Au4Cu5Sn3 (space group P3m1) / DFT-LDA / electronic DOS in a window of about ±0.4 eV centered on the Fermi energy 0.254 states/eV per atom
NaNbO2S (space group P4/mmm) / GGA-PBE / CBM effective mass 0.25 mₑ
Nb2Se5 (space group I4/mmm), at 6 GPa / AM05 / electronic DOS in a window of about ±0.2 eV centered on the Fermi energy 0.730 states/eV per atom
Ba2TiNbO6 (space group P4/mmm) / GGA-PBE / electronic DOS in a window of about ±0.2 eV centered on the Fermi energy 0.207 states/eV per atom
ordered TlCl0.5Br0.5 (space group P4mm) / GGA-PBE / calculated band gap 2.05 eV
TiSiCSn (space group Pmm2) / r²SCAN / electronic DOS in a window of about ±0.2 eV centered on the Fermi energy 0.426 states/eV per atom / mean Fermi velocity ⟨vF⟩ 3.713 10⁵ m/s / spin polarization near the Fermi level -33.65 % / maximum local spin moment 1.047 μB
SrY2CoO5 (space group Immm), +2.4% biaxial strain in the (001) plane, other dimensions held / GGA-PBEsol / avg. NN distance rNN 2.199 Å / min. O–1NN distance 1.855 Å / maximum first-shell O–neighbour separation r_max 2.413 Å
LaYGa2O6 (space group P4/mmm), at 3 GPa / GGA-PBE (remark: doubtful) / reciprocal of the direction-averaged inverse hole effective mass 0.876 mₑ